Q: What does PET-OMAD-S (machine-learned potential) give for YAl₂GaN₄ [Pmm2, no. 25]?
A: The shear modulus (Hill average) is 75.73 GPa, the Young's modulus (Hill average) is 196.9 GPa, the Poisson's ratio (Hill average) is 0.300, the longitudinal speed of sound in a polycrystal is 7.638 km/s, the transverse speed of sound in a polycrystal is 4.082 km/s and the elastic Debye temperature is 588.6 K.

Q: What does HSE give for WIr [Cmmm, no. 65] (keeping the VIr lattice)?
A: The density of states within about 0.2 eV of the Fermi level is 0.516 states/eV per atom and the mean Fermi velocity is 5.294 10⁵ m/s.

Q: What does r²SCAN give for Ba3CaAg4Sn4 [C2]?
A: The formation energy is -0.57 eV per atom.

Task: estimate the AM05 result for MgCaScIn [F-43m, no. 216].
Answer: density of states within about 0.2 eV of the Fermi level 0.674 states/eV per atom and mean Fermi velocity 2.881 10⁵ m/s

Q: What does PET-OMAD-S+D3(BJ) (machine-learned potential) give for YInCu₂O₄ [P-6m2, no. 187] (superlattice with 2/2 periodicity)?
A: The bulk modulus is 130 GPa.

Task: estimate the GGA-PBEsol result for RuIn₃ [P4₂/mnm, no. 136] ([001], [110] shear strain component = +1.2%).
Answer: energy relative to the unstrained cell 0.668 meV/atom and shear stress 0.809 GPa

Q: What does GGA-PBEsol give for Hf₄Pd [I4/mmm, no. 139]?
A: The formation energy is -0.28 eV per atom.

Q: What does HSE give for SrO₂ [Immm, no. 71] (-2% uniaxial deformation along [100])?
A: The computed band gap is 4.17 eV.

Task: estimate the PET-OMat-S (machine-learned potential) result for CrMoIr₈ [P4/m, no. 83].
Answer: shear modulus (Hill average) 193.9 GPa, Young's modulus (Hill average) 483.9 GPa, elastic constant C11 552.2 GPa, elastic constant C12 180.8 GPa, elastic constant C13 230.0 GPa and elastic constant C33 495.4 GPa

Q: What does r²SCAN+rVV10 give for Ga₃AlPAs₃ [R3m, no. 160] (+2.4% equibiaxial strain in (11-20))?
A: The energy relative to the unstrained cell is 13.18 meV/atom and the mean in-plane stress, positive in tension is 3.891 GPa.

Q: What does r²SCAN give for GaAl₂N₃ [P6₃mc, no. 186] (+0.5% equibiaxial strain in (0001))?
A: The lowest optical phonon at the zone centre (negative if imaginary) is 90.88 cm⁻¹, the mean lattice thermal conductivity at 300 K is 155.5 W/(m K), the lattice thermal conductivity across the c axis at 300 K is 186.5 W/(m K), the lattice thermal conductivity along the c axis at 300 K is 93.46 W/(m K) and the mean lattice thermal conductivity at 300 K with a single isotope of each element is 163.1 W/(m K).

Task: estimate the GGA-PBEsol result for LiCaP [P-62m, no. 189] (remark: without LO-TO splitting).
Answer: highest zone-center phonon 398 cm⁻¹

Q: What does r²SCAN+D3(BJ) give for CdI2-type HfS₂?
A: The volume is 22.2 Å³ per atom.

Q: What does HSE03 give for HfZr₂Ti₆CN₂ [Cm, no. 8]?
A: The density of states within about 0.4 eV of the Fermi level is 0.512 states/eV per atom and the energy of mixing from Zr3Ti6CN2 and Hf3Ti6CN2 in the C2/m structure is -0.840 meV/atom.

Q: What does GGA-PBEsol give for LiMgPtAs [F-43m, no. 216] (keeping the LiMgPtSb lattice)?
A: The mean distance to the nearest neighbour is 2.797 Å and the mean distance from the As site to its 8 nearest neighbours is 2.797 Å.

Task: estimate the r²SCAN result for AlB₂N₃ [I-4m2, no. 119] (+0.75% equibiaxial strain in (110)).
Answer: strain normal to the (110) plane -0.550 %

Q: What does HSE12s give for Ca₂ScAg₃ [P4/mmm, no. 123]?
A: The volume is 24.2 Å³ per atom.

Task: estimate the GLLB-SC result for B₃NP₂ [Imm2, no. 44].
Answer: hole mass (harmonic mean over directions) 0.302 m_e

Q: What does DFT-LDA give for Sc₃PdGa₃Ge₂ [P-62m, no. 189]?
A: The density of states within about 0.2 eV of the Fermi level is 0.454 states/eV per atom.

Task: estimate the mBEEF result for Hg₂SeTe [R3m, no. 160].
Answer: density of states within about 0.2 eV of the Fermi level 0.452 states/eV per atom and mean Fermi velocity 4.951 10⁵ m/s

Q: What does r²SCAN give for orthorhombic CuGeO₃ (-1% uniaxial deformation along [010]) (remark: not the ground state)?
A: The magnetic moment is 0.20 μB per atom.

Q: What does PET-OMAD-S (machine-learned potential) give for NaBC [P-6m2]?
A: The lowest optical phonon at the zone centre (negative if imaginary) is 179.8 cm⁻¹.

Task: estimate the optB88-vdW result for Au₃GaBi₂ [I4/mmm, no. 139].
Answer: formation energy 0.00 eV per atom

Q: What does GGA-PBEsol give for In₃Au₄Sn [Im-3m, no. 229]?
A: The volume is 20.4 Å³ per atom.

Task: estimate the evGW0@PBEsol result for CaGeO₃ perovskite [Pnma, no. 62] (-2.25% equibiaxial strain in (100)).
Answer: computed smallest direct gap 4.946 eV

Task: estimate the r²SCAN+D3(BJ) result for AlGa3TiO8 [Cm] (at 10 GPa).
Answer: computed band gap 3.21 eV

Task: estimate the PET-OMAD-S (machine-learned potential) result for Cu₂HgSiSe₄ [I-42m, no. 121].
Answer: volume 22.0 Å³ per atom

Q: What does mBEEF give for Cs2SCl6 [Fm-3m]?
A: The formation energy is -1.17 eV per atom.

Task: estimate the r²SCAN+D3(BJ) result for AsCl₂Br [P1, no. 1] (at a pressure of 2 GPa).
Answer: volume 27.0 Å³ per atom

Task: estimate the HSE result for In₂TiO₅ [Cmcm, no. 63].
Answer: computed band gap 4.18 eV

Q: What does HISS give for Cu₂HgSnS₂TeSe [Cm, no. 8]?
A: The energy of mixing from Cu2HgSnS2Se2 and Cu2HgSnS2Te2 in the Fmm2 structure is 1.743 meV/atom.

Q: What does GGA-PBEsol give for BaNi₃Ag₂ [P6/mmm, no. 191]?
A: The volume is 17.2 Å³ per atom.